First-principles data

formula	symmetry	method	result
BeNiO4Pd	Imma	r2SCAN+U	electron effective mass for density of states calculations 1.8 m0; effective density of states at the conduction band edge at 300 K 5.8e+19 per cm³; separation between the lowest conduction band and the next one of the same spin 0.00 eV; valence-band hole effective mass 2.2 m0; m*_DOS,h 4.5 m0; effective valence band density of states (300 K) 2.4e+20 per cm³
AsBeHSr	P3m1	DFT (r2SCAN)	electron effective mass for density of states calculations 1.6 m0; effective density of states at the conduction band edge at 300 K 5.3e+19 per cm³; energy of the next conduction band above the lowest one 1.53 eV; valence-band hole effective mass 0.82 m0; m*_DOS,h 1.1 m0; effective valence band density of states (300 K) 3.1e+19 per cm³
AsBiSe2Te	R3m	r2SCAN+rVV10	electron effective mass for density of states calculations 0.14 m0; effective density of states at the conduction band edge at 300 K 1.3e+18 per cm³; energy of the next conduction band above the lowest one 0.62 eV; valence-band hole effective mass 0.32 m0; m*_DOS,h 0.32 m0; effective valence band density of states (300 K) 4.5e+18 per cm³
C9H9N3O6	P-1	r2SCAN+rVV10	electron effective mass for density of states calculations 6.2 m0; effective density of states at the conduction band edge at 300 K 3.9e+20 per cm³; energy of the next conduction band above the lowest one 0.29 eV; valence-band hole effective mass 10 m0; m*_DOS,h 9.9 m0; effective valence band density of states (300 K) 7.8e+20 per cm³
Bi2CaS4	Pnma	r2SCAN+rVV10	electron effective mass for density of states calculations 1.5 m0; effective density of states at the conduction band edge at 300 K 4.4e+19 per cm³; energy of the next conduction band above the lowest one 0.00 eV; valence-band hole effective mass 0.90 m0; m*_DOS,h 1.8 m0; effective valence band density of states (300 K) 5.9e+19 per cm³
C7H6BrCl	Pna21	r2SCAN+rVV10	electron effective mass for density of states calculations 7.7 m0; effective density of states at the conduction band edge at 300 K 5.4e+20 per cm³; energy of the next conduction band above the lowest one 0.00 eV; valence-band hole effective mass 1.6 m0; m*_DOS,h 3.7 m0; effective valence band density of states (300 K) 1.8e+20 per cm³
Sr2Pt3O8	R-3m	DFT (r2SCAN)	electron effective mass for density of states calculations 7.8 m0; effective density of states at the conduction band edge at 300 K 5.5e+20 per cm³; energy of the next conduction band above the lowest one 0.46 eV; valence-band hole effective mass 2.2 m0; m*_DOS,h 2.2 m0; effective valence band density of states (300 K) 8.3e+19 per cm³
Ca5Ga2Sb6	Pbam	r2SCAN+rVV10	electron effective mass for density of states calculations 0.67 m0; effective density of states at the conduction band edge at 300 K 1.4e+19 per cm³; energy of the next conduction band above the lowest one 0.00 eV; valence-band hole effective mass 0.37 m0; m*_DOS,h 1.1 m0; effective valence band density of states (300 K) 3e+19 per cm³
CeCs2LaS4	P2/m	r2SCAN+rVV10	electron effective mass for density of states calculations 0.94 m0; effective density of states at the conduction band edge at 300 K 2.3e+19 per cm³; separation between the lowest conduction band and the next one of the same spin 0.00 eV; E_CBM(opposite spin) − E_CBM 0.05 eV; m*_DOS,h 14 m0; effective valence band density of states (300 K) 1.4e+21 per cm³
Al2Br8RbTl	R-3	r2SCAN+rVV10	electron effective mass for density of states calculations 0.51 m0; effective density of states at the conduction band edge at 300 K 9e+18 per cm³; energy of the next conduction band above the lowest one 0.70 eV; valence-band hole effective mass 2.7 m0; m*_DOS,h 6.8 m0; effective valence band density of states (300 K) 4.4e+20 per cm³
Ca2Cu2S5U	C2/m	DFT (r2SCAN)	electron effective mass for density of states calculations 3.1 m0; effective density of states at the conduction band edge at 300 K 1.4e+20 per cm³; separation between the lowest conduction band and the next one of the same spin 0.03 eV; E_CBM(opposite spin) − E_CBM 0.38 eV; valence-band hole effective mass 3.2 m0; m*_DOS,h 5.0 m0
Cu6La12O25	C2	DFT (r2SCAN)	electron effective mass for density of states calculations 3.2 m0; effective density of states at the conduction band edge at 300 K 1.5e+20 per cm³; separation between the lowest conduction band and the next one of the same spin 0.00 eV; valence-band hole effective mass 2.0 m0; m*_DOS,h 5.7 m0; effective valence band density of states (300 K) 3.4e+20 per cm³
alarsite (aluminum arsenate)	-	DFT (r2SCAN)	electron effective mass for density of states calculations 0.50 m0; effective density of states at the conduction band edge at 300 K 8.9e+18 per cm³; energy of the next conduction band above the lowest one 1.13 eV; valence-band hole effective mass 9.3 m0; m*_DOS,h 16 m0; effective valence band density of states (300 K) 1.5e+21 per cm³
AgS7SiSm3	P6_3	DFT (r2SCAN)	electron effective mass for density of states calculations 1.6 m0; effective density of states at the conduction band edge at 300 K 4.9e+19 per cm³; energy of the next conduction band above the lowest one 0.53 eV; valence-band hole effective mass 1.3 m0; m*_DOS,h 2.1 m0; effective valence band density of states (300 K) 7.7e+19 per cm³
RbVO2(SO4)·3H2O	P2_1	DFT (r2SCAN)	electron effective mass for density of states calculations 9.6 m0; effective density of states at the conduction band edge at 300 K 7.5e+20 per cm³; energy of the next conduction band above the lowest one 0.00 eV; valence-band hole effective mass 40 m0; m*_DOS,h 22 m0; effective valence band density of states (300 K) 2.5e+21 per cm³
N8Pm5Sm3	R-3m	DFT (r2SCAN)	electron effective mass for density of states calculations 0.41 m0; effective density of states at the conduction band edge at 300 K 6.6e+18 per cm³; energy of the next conduction band above the lowest one 0.00 eV; valence-band hole effective mass 0.45 m0; m*_DOS,h 1.2 m0; effective valence band density of states (300 K) 3.3e+19 per cm³